Compound  Theory  Remark  Height of the Ti atom above the sheet's outer atomic plane (charge +1) [Å]  Bader charge of the Ti atom (charge +1) [e]  Net spin moment (charge 0) [μB]  Distance from the Ti atom to its nearest neighbour, Se (charge 0) [Å]  Height of the Ti atom above the sheet's outer atomic plane (charge 0) [Å]  Bader charge of the Ti atom (charge 0) [e]
an adatom of Ti on free-standing monolayer WSe2 (2H) under 2% biaxial compression  hybrid DFT (HSE06)  the same atoms are lower as another defect; such sites, shapes and spins missed their lab check  1.81  0.98  4  2.67  1.91  0.69